Within rev-vdW-DF2//r²SCAN+rVV10, Br/Si(100)-(2×1) (atomic adsorption, each dimer precovered with one OH and one H, all OH on one side of the row) (0.85 adsorbates per nm²) (remark: not checked against measurements; a self-trapped state could be lower; the gap nearly closes, so it's sensitive to the cell and method) is found to have a ΔE_ads (negative means binding) of -1.65 eV and an E(adsorbate/surface) − E(surface) − ½E(Br₂) of -0.40 eV.
Hf(NMe2)4 adsorbed on fluorinated monoclinic HfO2(-111), with 18.3 F per nm² (coverage 0.76 per nm², intact) was studied in RPBE-D3//r²SCAN+rVV10 (remark: not checked against measurements; the surface is metastable, as it has a lower form; a bond of the surface opens), where its ΔE_ads (negative means binding) equals -2.00 eV.
pyrrolidine adsorbed on hydroxylated α-Al2O3(0001), with 15.3 bridging OH per nm² (associative (non-dissociative) adsorption at 0.73 nm⁻²) was studied in r²SCAN+rVV10 (remark: not checked against measurements), where its ΔE_ads (negative means binding) equals -0.69 eV.
BuNH2 adsorbed on dried amorphous SiO2, with strained, exposed Si and 1.4 free OH per nm² (associative (non-dissociative) adsorption at 0.69 nm⁻²) was studied in rev-vdW-DF2//r²SCAN+rVV10 (remark: the same calculation in r2SCAN+rVV10 missed its lab check; one small patch, and a learned potential made the glass; the surface is metastable, as it has a lower form), where its ΔE_ads (negative means binding) equals -1.99 eV.
BuOH adsorbed on Ru(0001), with a full layer of H in fcc hollows (associative (non-dissociative) adsorption at 0.99 nm⁻²) was studied in rev-vdW-DF2 (remark: not checked against measurements), where its ΔE_ads (negative means binding) equals -0.47 eV.
Within RPBE//rev-vdW-DF2, CO2 adsorbed on Mo(321) (remark: the same calculation in rev-vdW-DF2 missed its lab check) is found to have a binding energy to the surface (negative if bound) of -1.08 eV and an energy of formation from H₂O(g), CH₄(g) and H₂(g) of 0.94 eV.
ZnEt2 adsorbed on amorphous Si3N4 with 4.3 NH2 and 4.3 NH per nm² (associative (non-dissociative) adsorption at 0.43 nm⁻²) was studied in r²SCAN+rVV10 (remark: not checked against measurements; one small patch, and a learned potential made the glass; the surface is metastable, as it has a lower form), where its ΔE_ads (negative means binding) equals -1.07 eV.